Calculated properties

r²SCAN gives interstitial H in amorphous InGaZnO4 (cooled at 3 K/ps) (charge -1, with H bonded to Zn at 1.62 Å, Zn at 1.69 Å, and 2.44 Å from the nearest O) (remark: a learned potential made the glass; this method's wavenumbers just missed their lab check) a maximum harmonic vibrational wavenumber of H of 1575 cm⁻¹ and a Q_B(H) of -0.41 e.